Calculated properties

## monoclinic YAtBr₂ (C2/m)
r2SCAN+rVV10 results
CB effective mass mn* within the layers: 0.85 m_0
electron DOS mass mde: 0.96 m_0
effective density of states for electrons at T = 300 K: 2.3e+19 cm⁻³
energy separation between the two lowest conduction bands: 0.33 eV
effective mass of a hole (m*h): 3.4 m_0
hole effective mass parallel to the layers: 3.9 m_0

## ZnPbP14 (Pnma)
r2SCAN results
average Zn Bader charge: 0.69 e
average Pb Bader charge: 0.84 e
average P Bader charge: -0.11 e

## cubic Ag₃TaS₄ (P-43m)
r2SCAN+rVV10 results
electric field gradient Vzz at Ag: -4.66 ×10²¹ V/m²
electric field gradient asymmetry η at the silver nucleus: 0.00
electric field gradient Vzz at Ta: 0.00 ×10²¹ V/m²
electric field gradient Vzz at S: -2.94 ×10²¹ V/m²
electric field gradient asymmetry η at the sulfur nucleus: 0.00
magnitude of the S quadrupole coupling constant: 4.93 MHz

## Na4TlBr5 (Immm)
HSE06 results
theoretical direct band gap: 3.82 eV
theoretical band-gap energy (incl. SOC): 3.44 eV
theoretical minimum direct band gap with spin-orbit coupling: 3.52 eV

## triclinic C₁₃H₉NO₃ (P-1)
r2SCAN+rVV10 results
number of 2p electrons per carbon atom in filled states: 2.7
occupied C 2p band centre relative to the VBM: -4.83 eV
number of 1s electrons per hydrogen atom in filled states: 0.7
occupied H 1s band centre relative to the VBM: -5.92 eV
number of 2p electrons per oxygen atom in filled states: 4.5
occupied O 2p band centre relative to the VBM: -4.26 eV

## K2ZrGe2O7 (C2/c)
r2SCAN results
number of 3p electrons per potassium atom in filled states: 6.0
occupied K 3p band centre relative to the VBM: -11.28 eV
number of 4d electrons per zirconium atom in filled states: 1.7
occupied Zr 4d band centre relative to the VBM: -2.71 eV
number of 4s electrons per germanium atom in filled states: 0.5
occupied Ge 4s band centre relative to the VBM: -6.61 eV

## trigonal Sc₉Sn₃N₂ (P-3m1)
r2SCAN results
formation energy: -1.1 eV/atom

## rhombohedral CaAg₂Au₄Sn (R-3m)
r2SCAN results
Ca 3d PDOS at EF (states/eV/Ca atom): 0.30
Ag 4d PDOS at EF (states/eV/Ag atom): 0.043
Au 5d PDOS at EF (states/eV/Au atom): 0.045
Sn 5s PDOS at EF (states/eV/Sn atom): 0.068
Sn 5p PDOS at EF (states/eV/Sn atom): 0.27

## monoclinic RbUOBr₄ (C2/m)
HSE06 results
theoretical direct band gap: 3.23 eV

## trigonal Ba₄Cr₂NbS₉ (P321)
HSE06 results
theoretical energy band gap: 1.4 eV

## MgCo2Ga3 (Cmcm)
r2SCAN results
nearest-neighbour Co–Ga distance: 2.40 angstrom
nearest-neighbour Mg–Co distance: 2.69 angstrom

## orthorhombic Hf₆MoZn₅ (Cmmm)
r2SCAN results
density of states at the Fermi level with spin-orbit coupling: 0.64 per eV per atom